r2SCAN+rVV10 run on bare Cu(111), reaction Cu(acac)2 → Cu(acac)* + acac* (dissociative adsorption), 0.88 nm² cell (remark: a bond of the adsorbed molecule has already changed) finished: zero-point correction to the adsorption energy before reaction = -0.05 eV